formula; method; remark; result
post-perovskite CaPtO3(110) grown on orthorhombic GdAlO3(100); r2SCAN+rVV10; -; "work per unit area to separate the interface into two free surfaces 3.88 J m-2; minimum interfacial distance 1.98 angstrom; dipole potential step across the interface -0.64 eV"
Zr5Si3/AlN(000-1) interface; r2SCAN with HSE06 band edges; this method failed its lab check; "Ec − EF at the interface 2.47 eV; EF − Ev at the interface 3.14 eV"